Simulation summary

HSE06+BSE gives GaAlO₃ (space group R32) a refractive index at 589 nm including excitonic effects of 1.972.

HSE06+BSE predicts that NaBa2CsCl6 (space group R3) has a refractive index at 589 nm including excitonic effects of 1.757.

HSE06+BSE predicts that Ca₄SSe₂Te (space group P4̄m2) has a refractive index at 589 nm including excitonic effects of 2.466.

HSE06+BSE gives RbY₂TlS₄ (space group P6̄m2) a refractive index at 589 nm including excitonic effects of 2.637.

HSE06+BSE gives GaAlN₂ (space group P4/nmm) ([110], [001] shear strain component = +4.5%) a refractive index at 589 nm including excitonic effects of 2.487.

HSE06+BSE predicts that zinc-blende ZnS (uniaxial [001] strain of -2%) has a refractive index at 589 nm including excitonic effects of 2.646. Experiment gives unstrained ZnS (zincblende, F-43m) a refractive index of 2.3.

HSE06+BSE predicts that Ba₂AsTaO₆ (space group Fm3̄m) has a refractive index at 589 nm including excitonic effects of 2.595.

G0W0+BSE predicts that ScAl₂F₉ (space group P3̄m1) (remark: doubtful: the result may have an error that comes from the set-up or the analysis) has a refractive index at 589 nm including excitonic effects of 1.368.

HSE06+BSE gives CaO (space group P63/mmc) a refractive index at 589 nm including excitonic effects of 1.937. Experimentally, CaO (cubic, Fm-3m) has a refractive index of 1.8396 (single crystal, at 589 nm, 298 K).

HSE06+BSE predicts that CaAl2Se4 (space group I422) has a refractive index at 589 nm including excitonic effects of 2.586.

HSE06+BSE gives CsY2TlS4 (space group P-6m2) a refractive index at 589 nm including excitonic effects of 2.630.

HSE06+BSE predicts that LuHOSe (space group P2₁/m) has a refractive index at 589 nm including excitonic effects of 2.479.

HSE06+BSE gives GaAlB₂N₄ (space group Amm2) ((001)-plane biaxial strain: +0.8%) a refractive index at 589 nm including excitonic effects of 2.295.

HSE06+BSE predicts that HfO₂ (hafnium oxide) (space group P4₂/nmc) (uniaxial [110] strain of +1%) has a refractive index at 589 nm including excitonic effects of 2.249. Experimentally, unstrained HfO2 (phase not stated) has a refractive index of 2.122 (at 589 nm).

HSE06+BSE gives SrIn₂SnO₆ (space group R3) (using the CaIn₂SnO₆ cell parameters) a refractive index at 589 nm including excitonic effects of 2.073.

HSE06+BSE gives Li₃GaP₂O₈ (space group C2/m) a refractive index at 589 nm including excitonic effects of 1.746.

HSE06+BSE gives GaAl₃N₄ (space group Amm2) a refractive index at 589 nm including excitonic effects of 2.324.

HSE06+BSE gives MgZnO₂ (space group P4/mmm) (under uniaxial strain of +3% in the [110] direction, other dimensions fixed) a refractive index at 589 nm including excitonic effects of 2.061.

HSE06+BSE gives thortveitite-type yttrium disilicate a refractive index at 589 nm including excitonic effects of 1.848. Measurements on Y2Si2O7 (phase not stated) find a refractive index of 1.738 (at 589 nm, middle principal value).

HSE06+BSE gives Na₂TaBiO₆ (space group R3) ((101̄0)-plane biaxial strain: -0.8%) a refractive index at 589 nm including excitonic effects of 2.446.

HSE06+BSE predicts that ilmenite-type calcium stannate ((0001)-plane biaxial strain: +1%) has a refractive index at 589 nm including excitonic effects of 2.031.

HSE06+BSE gives KLuO₂ (space group P6₃/mmc) a refractive index at 589 nm including excitonic effects of 1.976.

HSE06+BSE predicts that Al₄CO₄ (aluminum tetraoxycarbide) (space group Cmc2₁) has a refractive index at 589 nm including excitonic effects of 1.906. Measurements on Al4CO4 (orthorhombic) find a refractive index of 2.01 (at 589 nm, greatest principal value).

HSE06+BSE gives CsTaO3 (space group Pm-3m) a refractive index at 589 nm including excitonic effects of 2.646.

HSE06+BSE gives chalcopyrite beryllium silicon nitride a refractive index at 589 nm including excitonic effects of 2.162.

HSE06+BSE predicts that rock-salt SrO (space group Fm-3m) (+1.2% shear strain between [001] and [110]) has a refractive index at 589 nm including excitonic effects of 2.083. Experiment gives unstrained SrO (Fm-3m) a refractive index of 1.87 (at 589.3 nm, 293 K).

HSE06+BSE predicts that MgZnGa₄O₈ (space group F4̄3m) has a refractive index at 589 nm including excitonic effects of 1.923. When Zn0.5Mg0.5Ga2O4 (alloy, spinel, Fd-3m) is measured, the refractive index is 1.935 (single crystal, at 800 nm, ellipsometry).

HSE06+BSE predicts that BeNa₂I₃Br (space group Cm) (using the BeAg₂I₃Br cell parameters) has a refractive index at 589 nm including excitonic effects of 2.040.

HSE06+BSE gives GaAl₂BN₄ (space group I4̄) a refractive index at 589 nm including excitonic effects of 2.292.

HSE06+BSE predicts that BiNbO₄ (bismuth niobate) (space group C2/c) has a refractive index at 589 nm including excitonic effects of 2.632.

HSE06+BSE gives La₄Lu₂O₉ (space group P3̄m1) a refractive index at 589 nm including excitonic effects of 2.172.

HSE06+BSE gives MgO (magnesium oxide) (space group P3m1) ([11̄00], [112̄0] shear strain component = +2.4%) a refractive index at 589 nm including excitonic effects of 1.792. When unstrained MgO (periclase, Fm-3m) is measured, the refractive index is 1.74 (visible light).